Computed values

antipolar orthorhombic (Pbca) Hf0.5Zr0.5O2 with Ba on 6.25% of the cation sites and Nb on 12.5% of the cation sites (stress-free, one quasi-random Hf13Zr13Nb4Ba2O64 cell) was studied in r²SCAN+rVV10, where its Ba effective coordination number equals 7.0, its mean bond length at Ba sites equals 2.514 Å, its O effective coordination number equals 3.2 and its mean bond length at O sites equals 2.126 Å.